amorphous indium-gallium oxide (2:1 In:Ga), Ga atom (bonded to 4 O at 1.79 to 2.01 Å), sample 3, generated by quenching, no defect introduced | LAK on r2SCAN geometries (remark: such values missed their lab check; a learned potential made the glass) | ⁷¹Ga quadrupolar coupling constant C_Q 28.8 MHz
amorphous In-Ga oxide (In:Ga = 1:5), Ga atom (bonded to 5 O; 2.98 Å from the defect) at an O vacancy (charge +2; the missing O was bonded to 3 Ga; nearest metals Ga at 2.0 Å, Ga at 2.0 Å, Ga at 2.3 Å, Ga at 2.8 Å and Ga at 3.0 Å) | LAK on r2SCAN geometries (remark: such values missed their lab check; a learned potential made the glass) | ⁷¹Ga quadrupolar coupling constant C_Q -13.3 MHz